According to PBEsol, Reuss's bound at 300 K, hexagonal Zr₂BS [P6₃/mmc] has a Reuss-averaged bulk modulus at 300 K (PBEsol) of 149 GPa.
At the HSE06 level, orthorhombic LiCaBi [Pnma] shows a calculated bandgap energy of 1.04 eV.
At the r2SCAN level, orthorhombic KRa₂LaO₄ [Cmmm] shows a volume per atom of 21.3 Å³/atom.
At the r2SCAN+rVV10 level, Sr2Mg2P2Te [R-3m] shows a volume per atom of 26.7 Å³/atom.
According to r2SCAN, tetragonal PtSe [P4₂/mmc] has an optical dielectric constant of 14.24, a frequency of the lowest Γ-point optical mode of 93 cm⁻¹ and a highest phonon frequency at Γ with the non-analytical term correction of 286 cm⁻¹.
According to r2SCAN+rVV10, tetragonal BaCdSbH [P4/nmm] has a volume per atom of 25.0 Å³/atom.
According to a switching path (energies and Berry phases in PBEsol), rhombohedral gallium oxide hydroxide (GaO(OH)) [R3m] has an intrinsic ferroelectric switching field Esw of 3.7 MV/cm.
According to at 0 K, PBEsol, Li3MgCd2P3 [Imm2] has a largest component of the clamped Pockels tensor of 5.91 pm/V, a max. n³r^S of 166.1 pm/V and a highest ratio of constant-strain n³r to relative permittivity along the field of 10.97 pm/V.
At the HSE06 level, rhombohedral SrHg₂F₄ [R3̄m] shows a calculated lowest direct bandgap of 3.81 eV.
At the PBEsol level, LaTh [Fd-3m] shows a mean linear thermal expansion coefficient at 300 K (full QHA, PBEsol) of 11.1 ppm/°C and a fraction of the positive contribution to thermal expansion canceled by modes with negative Grüneisen parameters at 300 K (PBEsol) of 2 %.
At the an independent-particle absorption spectrum (r2SCAN+rVV10, shifted to HSE06's gap) level, trigonal SbTeCl [P3m1] shows a theoretical maximum solar cell efficiency for a film 100 nm thick of 14.8 %, a birefringence at a wavelength of 589 nm of 0.779, a n at 589 nm of 4.07 and a calculated offset of the absorption edge above Eg of 0.39 eV.
At the linear response in PBEsol level, Sr6GaGe [Amm2] shows a total EPC strength of 0.38.
At the HSE06 level, orthorhombic NaBP₂O₇ [Aem2] shows a calculated lowest direct bandgap of 7.68 eV.
According to r2SCAN, triclinic AlB₂P₃O₁₂ [P1] has a theoretical density of 2.25 g/cm3 and a cohesive energy Ec of 5.92 eV per atom.
According to r2SCAN+rVV10, orthorhombic YBiO₂Br₂ [Pmma] has a largest principal effective mass of holes of 4.23 m_e, an energy separation between the highest and second-highest valence bands at the VBM k-point of 0.14 eV, a smallest splitting between the lowest and next conduction bands near the conduction band minimum of 0.08 eV, a minimum VB1–VB2 splitting over states near the VBM of 0.00 eV, an averaged effective mass of the heavier carrier type (electron or hole) of 1.08 m_e and an electron–hole mass asymmetry (larger mean mass divided by smaller) of 1.74.
According to r2SCAN, BaHg2F6 [I4/mmm] has a formation energy of -2.43 eV per atom.
According to r2SCAN, orthorhombic Cu₃TaTe₂S₂ [Cmm2] has a theoretical density of 6.09 g/cm3, an energy relative to the most stable decomposition products of 1 meV atom⁻¹ and a cohesive energy Ec of 4.28 eV per atom.
At the r2SCAN with spin-orbit coupling level, BaHgPb [P63/mmc] shows an energy gap at the r²SCAN level with spin–orbit interaction of 0.00 eV and a r2SCAN topological gap of 0.00 eV.
At the r2SCAN level, orthorhombic PtAlSi [Pnma] shows a volume per atom of 16.3 Å³/atom.
At the r2SCAN+rVV10 level, Ca2AcCu3O6 [C2/m] shows a theoretical density of 6.49 g/cm3, an energy relative to the most stable decomposition products of 61 meV atom⁻¹, a cohesive energy Ec of 5.30 eV per atom and a N(EF) of 0.14 per eV per atom.
At the r2SCAN level, SrPt3P [I4mm] shows a formation energy of -0.90 eV per atom.
According to r2SCAN, rhombohedral Ca₂Pd₃Ge [R3̄m] has a volume per atom of 18.7 Å³/atom.
According to r2SCAN, rhombohedral SrIr₂Al [R3̄m] has a theoretical density of 11.27 g/cm3, an energy relative to the most stable decomposition products of 99 meV atom⁻¹, a cohesive energy Ec of 5.51 eV per atom and a N(EF) of 0.57 per eV per atom.
According to r2SCAN, Ac2Zr3O9 [P-3c1] has a static dielectric constant of 46.0.